Calculations on an O atom (bonded to 1 Si at 1.64 Å and 2 In at 2.13 to 2.34 Å; 2.8 Å from the defect's centre; 0.1 Å into the amorphous SiO2 from the interface) at an O vacancy with added NH (charge 0; 1.6 Å into the amorphous InGaZnO4 from the interface) in a stack of bilayer of a-SiO$_{2}$ on top of a-InGaZnO$_{4}$ with r²SCAN ΔSCF on HSE06 geometries (remark: atoms' shifts narrowly missed their lab check; one small model of the interface) yield an O 1s binding energy shift with respect to the same atom without the defect of -0.24 eV. Calculations on an O atom (neighbours Ga at 1.82 Å (which has 4 O), Ga at 1.86 Å (4 O), Zn at 1.93 Å (3 O); 2.8 Å from the defect) at an O vacancy holding one H (charge +1; as H on metal; the missing O was bonded to 2 Ga and 1 Zn; nearest metals Ga at 1.8 Å, Zn at 2.0 Å, Ga at 3.1 Å, Ga at 3.5 Å and Zn at 3.6 Å) in amorphous ternary oxide containing gallium and zinc in a mole ratio of 1 to 1 with HSE06 ΔSCF on r²SCAN geometries (remark: not checked against measurements; a learned potential made the glass; without the cell's charged background, about 0.2 eV higher per unit of positive charge) yield an O 1s core-level binding energy shift relative to the O average in the defect-free film of 0.45 eV. With HSE06 ΔSCF on r²SCAN geometries, we obtain for an O atom (neighbours Ga at 1.80 Å (which has 4 O), Ga at 1.85 Å (4 O), In at 2.39 Å (6 O)) in amorphous ternary oxide containing indium and gallium in a mole ratio of 1 to 2 (undefected host, quenched structure no. 6) (remark: not checked against measurements; a learned potential made the glass) an O 1s core-level binding energy shift relative to the O average in the defect-free film of 0.13 eV. Calculations on a random atom in amorphous ternary oxide containing indium and zinc in a mole ratio of 2 to 1 (no defects) with LAK ΔSCF on r²SCAN geometries (remark: not checked against measurements; a learned potential made the glass) yield an average O 1s binding energy shift of 64 sites with respect to the O average in the defect-free film of 0.00 eV, a lowest of 64 site-resolved oxygen 1s binding-energy shifts, with the oxygen mean in the defect-free film taken as zero of -0.66 eV, an O 1s core-level shift (CLS) from the mean O 1s BE of the defect-free film, maximum across 64 sites of 0.62 eV, a dispersion (1 s.d.) of oxygen 1s core-level shifts among 64 sites of 0.32 eV, an O 1s core-level binding energy shift relative to the O average in the defect-free film, averaged over the 4 sites bonded to 2 In and 1 Zn of -0.30 eV and an O 1s core-level binding energy shift relative to the O average in the defect-free film, averaged over the 9 sites bonded to 2 In and 2 Zn of 0.04 eV. Calculations on a surface O atom (bonded to 3 La, and to Zr of the adsorbate; 0.9 Å below the adsorbate-free surface's top heavy atom) beside the adsorbed product of the step O-H* + ZrCl4 → O-ZrCl3* + HCl on (0001) face of hexagonal-phase La$_{2}$O$_{3}$ after hydroxylation, with OH at an areal density of 10.0 nm⁻² (at a coverage of 0.83/nm²) with PBEsol ΔSCF on r²SCAN+rVV10 geometries (remark: its lab check passed, but had no case like this; one of several forms of this termination; the surface is metastable, as it has a lower form; the substrate's O line converged slowly; the product may have lower forms; a little less sure, as it converged slowly) yield an O 1s BE shift from the substrate signal of 0.99 eV. With LAK ΔSCF on r²SCAN geometries, we obtain for an O atom (neighbours In at 2.06 Å (which has 5 O), In at 2.10 Å (5 O), In at 2.15 Å (6 O)) in amorphous ternary oxide containing indium and zinc in a mole ratio of 5 to 1 (undefected host, quenched structure no. 3) (remark: not checked against measurements; a learned potential made the glass) an O 1s core-level binding energy shift relative to the O average in the defect-free film of -0.08 eV. With r²SCAN ΔSCF, we obtain for an O atom (neighbours Ga at 1.81 Å (which has 4 O), Zn at 1.99 Å (4 O), In at 2.26 Å (5 O); 2.53 Å from the defect) at an O vacancy holding two H (charge 0; as two H on metals; the missing O was bonded to 1 In, 1 Ga and 1 Zn; nearest metals Zn at 2.1 Å, Ga at 2.2 Å, In at 2.6 Å, Ga at 2.8 Å and Zn at 3.1 Å) in amorphous indium gallium zinc oxide with an atomic ratio of In:Ga:Zn = 1:4:1 (remark: not checked against measurements; a learned potential made the glass) an O 1s core-level binding energy shift relative to the O average in the defect-free film of -0.73 eV. With r²SCAN ΔSCF, we obtain for an O atom (neighbours Zn at 1.85 Å (which has 3 O), Zn at 1.93 Å (4 O), In at 2.07 Å (5 O); 3.37 Å from the defect) at an O vacancy (charge +2; the missing O was bonded to 1 Ga and 3 Zn; nearest metals Zn at 2.3 Å, Zn at 2.4 Å, Zn at 2.6 Å, Ga at 3.0 Å and Zn at 3.4 Å) in amorphous indium gallium zinc oxide with an atomic ratio of In:Ga:Zn = 2:1:3 (remark: not checked against measurements; a learned potential made the glass; without the cell's charged background, about 0.2 eV higher per unit of positive charge) an O 1s core-level binding energy shift relative to the O average in the defect-free film of 0.36 eV. Calculations on an O atom (bonded to 1 Si at 1.60 Å and 1 Hf at 2.06 Å with an angle of 103°; 2.6 Å from the defect's centre; 0.9 Å into the amorphous SiO2 from the interface) at interstitial H (charge -1; 1.1 Å into the orthorhombic HfO2 from the interface) in a stack of o-HfO$_{2}$(100)/a-SiO$_{2}$ heterostructure with HSE06 ΔSCF (remark: atoms' shifts narrowly missed their lab check; one small model of the interface; includes this model's interface dipole) yield an O 1s core-level shift from the average line within undefected orthorhombic-phase HfO$_{2}$ of -0.73 eV. Calculations on the O atom (of those within 4 Å) whose 1s level changes most at an O vacancy holding one H (charge -1; with two electrons trapped on metals) in low-density amorphous InGaZnO$_{4}$ (4.75 g/cm³) with r²SCAN ΔSCF (remark: not checked against measurements; a learned potential made the glass; without the cell's charged background, about 0.2 eV higher per unit of positive charge; most sites may ionize in a larger cell; some sites aren't minima in HSE06; some sites include a lasting rearrangement of the glass; most sites are probably less stable than at charge +1) yield an average O 1s binding energy shift of 26 sites with respect to the O average in the defect-free film of -0.63 eV, a lowest of 26 site-resolved oxygen 1s binding-energy shifts, with the oxygen mean in the defect-free film taken as zero of -1.39 eV, an O 1s core-level shift (CLS) from the mean O 1s BE of the defect-free film, maximum across 26 sites of 0.18 eV, an O 1s core-level binding energy shift relative to the O average in the defect-free film, averaged over the 3 sites bonded to 2 In and 1 Ga of -0.41 eV and a mean O 1s binding energy of the 3 sites bound to 2 In, 1 Ga and 1 Zn minus that of all O atoms in the defect-free film of -0.49 eV. With HSE06 ΔSCF on r²SCAN+rVV10 geometries, we obtain for an O atom (in C9H21O3Ti; bonded to C and Ti; one of 2 alike) of the adsorbed product of the step O-H* + Ti(OiPr)4 → O-Ti(OiPr)3* + iPrOH on hydroxylated (001) surface of monoclinic HfO$_{2}$ with 7.6 bridging OH groups per nm² (at a coverage of 0.95/nm²) (remark: not checked against measurements; the product may have lower forms) a ΔE$_{B}$(O 1s) relative to O bonded to C and Ti in the free TTIP molecule of -0.45 eV. With HSE06 ΔSCF on r²SCAN geometries, we obtain for the (Ge$_\text{Zr}$–Nb$_\text{Zr}$) defect complex in m-ZrO$_{2}$ (charge -1, atom: O with 1 Nb at 1.95 Å and 2 Zr at 2.16 to 2.25 Å, 1.9 Å from the defect) (remark: such values missed their lab check) an O 1s core-level shift relative to the same site in the perfect crystal of -0.23 eV and an O 1s XPS chemical shift vs. the mean of all oxygen sites in the defect-free crystal of 0.02 eV. With LAK ΔSCF on r²SCAN geometries, we obtain for an O atom (bonded to 2 Hf at 1.95 to 1.99 Å and 1 W at 2.15 Å; 2.0 Å from the defect's centre; 2.2 Å into the monoclinic HfO2(010) from the electrode's outer plane) at an O vacancy (3.9 Å into the monoclinic HfO2(010) from the electrode's outer plane) in a stack of W(110)/m-HfO$_{2}$(010)/W(110) (+5.6 O/nm²) (remark: atoms' shifts narrowly missed their lab check; one small model of the interface; includes a wider rearrangement of the stack; the shift's zero is unsure by a few tenths of an eV) a ΔE$_{B}$(O 1s) with respect to the mean E$_{B}$ 3 to 5.5 Å from the metal in monoclinic HfO$_{2}$(010) without the defect of -0.34 eV. With HSE06 ΔSCF on r²SCAN geometries, we obtain for an O atom (neighbours Zn at 1.98 Å (which has 4 O), Zn at 2.00 Å (4 O), In at 2.10 Å (4 O), In at 2.39 Å (6 O)) in amorphous ternary oxide containing indium and zinc in a mole ratio of 1 to 1 (undefected host, quenched structure no. 6) (remark: not checked against measurements; a learned potential made the glass) an O 1s core-level binding energy shift relative to the O average in the defect-free film of 0.43 eV.